First-principles data

RbNaLi6Si2O8 (C2/m), holes by r2SCAN with spin–orbit coupling (remark: The holes are so heavy that they may hop rather than move in bands, which the calculation assumes) -> Seebeck coefficient at 900 K and a carrier concentration of 1e+18 cm⁻³ 817 μV/K, Seebeck coefficient at 900 K and a carrier concentration of 1e+19 cm⁻³ 619 μV/K, Seebeck coefficient at 900 K and a carrier concentration of 1e+20 cm⁻³ 420 μV/K, Seebeck coefficient at 900 K and a carrier concentration of 1e+21 cm⁻³ 222 μV/K
ScAl2F9 (P-3m1, No. 164), conduction electrons by r2SCAN with spin–orbit coupling (remark: The electrons are so heavy that they may hop rather than move in bands, which the calculation assumes) -> Seebeck coefficient at 900 K and a carrier concentration of 1e+18 cm⁻³ -909 μV/K, Seebeck coefficient at 900 K and a carrier concentration of 1e+19 cm⁻³ -710 μV/K, Seebeck coefficient at 900 K and a carrier concentration of 1e+20 cm⁻³ -512 μV/K, Seebeck coefficient at 900 K and a carrier concentration of 1e+21 cm⁻³ -312 μV/K